First-principles data

Task: estimate the GFN1-xTB (tight binding) result for Ag9Pt (Pmmm).
Answer: isotropic shear modulus μ (Hill approximation) 22.16 GPa, Hill Young's modulus EH 62.66 GPa, VRH Poisson's ratio 0.414, polycrystalline P-wave velocity 3.816 km/s, speed of sound (shear waves, polycrystal) 1.464 km/s and Debye temperature from elastic wave velocities 186.2 K

Q: What does MACE-MPA-0 (machine-learned potential) give for monoclinic Ag2CdSiSe2Te2 (C2, No. 5)?
A: The isotropic shear modulus μ (Hill approximation) is 12.45 GPa, the Hill Young's modulus EH is 33.79 GPa, the VRH Poisson's ratio is 0.358, the polycrystalline P-wave velocity is 3.221 km/s, the speed of sound (shear waves, polycrystal) is 1.517 km/s and the Debye temperature from elastic wave velocities is 164.4 K.

Q: What does PET-OMAD-S (machine-learned potential) give for tetragonal V4Al3 (I4/mmm, No. 139)?
A: The isotropic shear modulus μ (Hill approximation) is 57.17 GPa, the Hill Young's modulus EH is 150.5 GPa, the elastic tensor component C11 is 178.2 GPa, the elastic tensor component C12 is 140.3 GPa, the elastic tensor component C13 is 94.75 GPa and the elastic tensor component C33 is 211.7 GPa.

Task: estimate the PET-MAD-S 1.6 (machine-learned potential) result for B2 MgLa (Pm-3m, No. 221).
Answer: isotropic shear modulus μ (Hill approximation) 16.34 GPa, Hill Young's modulus EH 42.13 GPa, elastic tensor component C11 41.01 GPa, elastic tensor component C12 29.49 GPa, elastic tensor component C44 31.74 GPa and VRH Poisson's ratio 0.289

Task: estimate the MACE-MPA-0 (machine-learned potential) result for cubic PdCu4Ga (F-43m, No. 216).
Answer: isotropic shear modulus μ (Hill approximation) 32.11 GPa, Hill Young's modulus EH 88.06 GPa, elastic tensor component C11 148.6 GPa, elastic tensor component C12 96.80 GPa, elastic tensor component C44 37.07 GPa and VRH Poisson's ratio 0.371

Task: estimate the PET-OMat-S+D3(BJ) (machine-learned potential) result for monoclinic Sr2CaBr6 (C2/m, No. 12).
Answer: isotropic shear modulus μ (Hill approximation) 9.04 GPa, Hill Young's modulus EH 23.50 GPa and VRH Poisson's ratio 0.300

Q: What does MACE-MPA-0 (machine-learned potential) give for tetragonal CoSnNi6 (P4/mmm, No. 123)?
A: The isotropic shear modulus μ (Hill approximation) is 86.35 GPa, the Hill Young's modulus EH is 224.6 GPa, the elastic tensor component C11 is 273.4 GPa, the elastic tensor component C12 is 142.6 GPa, the elastic tensor component C13 is 151.8 GPa and the elastic tensor component C33 is 249.3 GPa.

Task: estimate the SevenNet-0 (machine-learned potential) result for rhombohedral BaSrSbI (R3m, No. 160).
Answer: isotropic shear modulus μ (Hill approximation) 13.04 GPa, Hill Young's modulus EH 34.26 GPa, elastic tensor component C11 55.65 GPa, elastic tensor component C12 23.00 GPa, elastic tensor component C13 21.65 GPa and elastic tensor component C33 37.65 GPa

Task: estimate the SevenNet-0 (machine-learned potential) result for monoclinic ZrW2NbC4 (C2/m, No. 12).
Answer: isotropic shear modulus μ (Hill approximation) 73.09 GPa, Hill Young's modulus EH 203.3 GPa, VRH Poisson's ratio 0.391, polycrystalline P-wave velocity 6.092 km/s, speed of sound (shear waves, polycrystal) 2.576 km/s and Debye temperature from elastic wave velocities 386.4 K

Q: What does r2SCAN+D3(BJ) give for monoclinic TiSeS4 (P2/m, No. 10) (on the lattice of ZrSeS4)?
A: The isotropic shear modulus μ (Hill approximation) is 22.13 GPa, the Hill Young's modulus EH is 50.20 GPa and the VRH Poisson's ratio is 0.134.

Q: What does PET-OMat-S (machine-learned potential) give for rhombohedral WRuCoAl9 (R3, No. 146)?
A: The isotropic shear modulus μ (Hill approximation) is 46.11 GPa, the Hill Young's modulus EH is 124.0 GPa, the elastic tensor component C11 is 177.1 GPa, the elastic tensor component C12 is 115.7 GPa, the elastic tensor component C13 is 88.36 GPa and the elastic tensor component C33 is 270.7 GPa.

Q: What does GGA-PBEsol give for rhombohedral TlScF6 (R-3, No. 148)?
A: The isotropic shear modulus μ (Hill approximation) is 15.24 GPa, the Hill Young's modulus EH is 26.37 GPa, the elastic tensor component C11 is 25.49 GPa, the elastic tensor component C12 is -17.33 GPa and the elastic tensor component C13 is 8.54 GPa.